{"formula": "a-InGaZnO4 (cooling rate 270 K/ps)", "case": "In atom (bonded to 5 O; to 6 O without the defect; 2.53 Å from the defect) at an O vacancy holding two H (charge 0; as two H on metals; the missing O was bonded to 2 In and 2 Ga; nearest metals Ga at 1.8 Å, In at 2.1 Å, Ga at 2.4 Å, In at 2.5 Å and In at 3.6 Å)", "xc": "r²SCAN", "remark": "not checked against measurements; a learned potential made the glass; with the core hole its sign may differ", "initial-state contribution to the In 1s binding energy shift from the average over In atoms in the defect-free film [eV]": 0.60, "initial-state indium 1s core-electron binding energy minus that of the same atom without the defect [eV]": 0.27}